{"formula": "In3Ni2", "sg": "P-3m1, #164", "case": "Mg substitutional on Ni (Mg_Ni), 1 out of 12", "xc": "optPBE-vdW", "substitution energy [eV]": 0.6}
{"formula": "orthorhombic ZnCu2SiSe4", "case": "Ni substitutional on Cu (Ni_Cu), 1 out of 8", "xc": "DFT-PBEsol", "substitution energy [eV]": 0.6}
{"formula": "D019 Ir3W", "case": "Cd substitutional on W (Cd_W), 1 out of 6", "xc": "r2SCAN+rVV10", "substitution energy [eV]": 1.6}
{"formula": "cubic Y2O3", "sg": "Ia-3", "case": "Ta substituting for Y (site 1 of 2), 1 in 16", "xc": "DFT-HSE06", "remark": "doubtful: it includes the strain energy of another functional's geometry", "substitution energy [eV]": 5.5}